DFT results

## FeB-type YbAg
DFT-r2SCAN results
CIE 1976 lightness: 84
CIELAB red-green coordinate a*: 4
CIELAB b* (+ yellow, − blue): 1
metric chroma C*_ab: 4

## La5In3O in #140
DFT-r2SCAN results
CIE 1976 lightness: 77
CIELAB red-green coordinate a*: -4
CIELAB b* (+ yellow, − blue): 8
metric chroma C*_ab: 9

## ScRhAl2 in Cmcm
DFT-r2SCAN results
CIE 1976 lightness: 77
CIELAB red-green coordinate a*: 3
CIELAB b* (+ yellow, − blue): 4
metric chroma C*_ab: 5

## Zn2GaAl9 in P4/mmm
DFT-r2SCAN results
CIE 1976 lightness: 95
CIELAB red-green coordinate a*: -1
CIELAB b* (+ yellow, − blue): -1
metric chroma C*_ab: 2

## TiCo4Ir in #216
DFT-r2SCAN results
CIE 1976 lightness: 80
CIELAB red-green coordinate a*: 4
CIELAB b* (+ yellow, − blue): 1
metric chroma C*_ab: 4

## Ba2Pt3Si5 in Ibam
DFT-r2SCAN results
CIE 1976 lightness: 74
CIELAB red-green coordinate a*: 3
CIELAB b* (+ yellow, − blue): 4
metric chroma C*_ab: 5

## Cu15Ga in #123
DFT-r2SCAN results
CIE 1976 lightness: 86
CIELAB red-green coordinate a*: 2
CIELAB b* (+ yellow, − blue): 10
metric chroma C*_ab: 10

## YRh4In in #216
DFT-r2SCAN results
CIE 1976 lightness: 86
CIELAB red-green coordinate a*: -1
CIELAB b* (+ yellow, − blue): 5
metric chroma C*_ab: 5

## TiMnFeSi in #216
DFT-r2SCAN results
CIE 1976 lightness: 79
CIELAB red-green coordinate a*: 0.00
CIELAB b* (+ yellow, − blue): 0.00
metric chroma C*_ab: 1

## Au6GaSi in #2
DFT-r2SCAN results
CIE 1976 lightness: 90
CIELAB red-green coordinate a*: -1
CIELAB b* (+ yellow, − blue): 3
metric chroma C*_ab: 3

## Y6GeSe2S3 in C2/m
DFT-r2SCAN results
CIE 1976 lightness: 54
CIELAB red-green coordinate a*: -3
CIELAB b* (+ yellow, − blue): -4
metric chroma C*_ab: 5

## YRh6Sb4 in #187
DFT-r2SCAN results
CIE 1976 lightness: 77
CIELAB red-green coordinate a*: -4
CIELAB b* (+ yellow, − blue): 8
metric chroma C*_ab: 9

## HfNiPdIn in F-43m
DFT-r2SCAN results
CIE 1976 lightness: 71
CIELAB red-green coordinate a*: 6
CIELAB b* (+ yellow, − blue): 5
metric chroma C*_ab: 8

## Nb2BeB in #38
DFT-r2SCAN results
CIE 1976 lightness: 76
CIELAB red-green coordinate a*: 1
CIELAB b* (+ yellow, − blue): 3
metric chroma C*_ab: 3

## TiTaNbRh in #216
DFT-r2SCAN results
CIE 1976 lightness: 86
CIELAB red-green coordinate a*: -1
CIELAB b* (+ yellow, − blue): 4
metric chroma C*_ab: 4

## BaYbCdSb2 in Cmc21
r²SCAN+rVV10 results
CIE 1976 lightness: 70
CIELAB red-green coordinate a*: -4
CIELAB b* (+ yellow, − blue): -2
metric chroma C*_ab: 5

## Ca2In3Ga2 in #12
DFT-r2SCAN results
CIE 1976 lightness: 86
CIELAB red-green coordinate a*: 0.00
CIELAB b* (+ yellow, − blue): 2
metric chroma C*_ab: 2

## CoNi7 in #187
DFT-r2SCAN results
CIE 1976 lightness: 88
CIELAB red-green coordinate a*: -1
CIELAB b* (+ yellow, − blue): 3
metric chroma C*_ab: 3

## TbFeSi in P4/nmm
DFT-r2SCAN results
CIE 1976 lightness: 73
CIELAB red-green coordinate a*: 4
CIELAB b* (+ yellow, − blue): 3
metric chroma C*_ab: 5

## Ga3Al in I4/mmm
DFT-r2SCAN results
CIE 1976 lightness: 98
CIELAB red-green coordinate a*: 0.00
CIELAB b* (+ yellow, − blue): 0.00
metric chroma C*_ab: 0.00

## SrRhZnIn in #160
DFT-r2SCAN results
CIE 1976 lightness: 84
CIELAB red-green coordinate a*: -1
CIELAB b* (+ yellow, − blue): 4
metric chroma C*_ab: 5

## La3MgAg4 in #123
DFT-r2SCAN results
CIE 1976 lightness: 82
CIELAB red-green coordinate a*: 0.00
CIELAB b* (+ yellow, − blue): 7
metric chroma C*_ab: 7

## CoPaON in #123
DFT-r2SCAN results
CIE 1976 lightness: 64
CIELAB red-green coordinate a*: -3
CIELAB b* (+ yellow, − blue): 1
metric chroma C*_ab: 3

## Sr2AgZn3Ge4 in #115
DFT-r2SCAN results
CIE 1976 lightness: 73
CIELAB red-green coordinate a*: 2
CIELAB b* (+ yellow, − blue): -4
metric chroma C*_ab: 5

## La2IrSi2 in C2/m
DFT-r2SCAN results
CIE 1976 lightness: 73
CIELAB red-green coordinate a*: 3
CIELAB b* (+ yellow, − blue): 2
metric chroma C*_ab: 3

## Pd9Au2Sn in #123
DFT-r2SCAN results
CIE 1976 lightness: 83
CIELAB red-green coordinate a*: 2
CIELAB b* (+ yellow, − blue): 5
metric chroma C*_ab: 6

## ZnAl in #166
DFT-r2SCAN results
CIE 1976 lightness: 94
CIELAB red-green coordinate a*: 0.00
CIELAB b* (+ yellow, − blue): -1
metric chroma C*_ab: 1

## Ag3ZnGa in #12
DFT-r2SCAN results
CIE 1976 lightness: 88
CIELAB red-green coordinate a*: -1
CIELAB b* (+ yellow, − blue): 3
metric chroma C*_ab: 3

## Cu2FeO4 in I41/amd
r²SCAN+U results
CIE 1976 lightness: 56
CIELAB red-green coordinate a*: -1
CIELAB b* (+ yellow, − blue): -4
metric chroma C*_ab: 4

## PtAgZn2 in #47
DFT-r2SCAN results
CIE 1976 lightness: 83
CIELAB red-green coordinate a*: 5
CIELAB b* (+ yellow, − blue): 15
metric chroma C*_ab: 16

## Pd4Cu3As in #139
DFT-r2SCAN results
CIE 1976 lightness: 83
CIELAB red-green coordinate a*: -2
CIELAB b* (+ yellow, − blue): 9
metric chroma C*_ab: 9

## Sc3Ni4Zn4 in #71
DFT-r2SCAN results
CIE 1976 lightness: 84
CIELAB red-green coordinate a*: -1
CIELAB b* (+ yellow, − blue): 3
metric chroma C*_ab: 4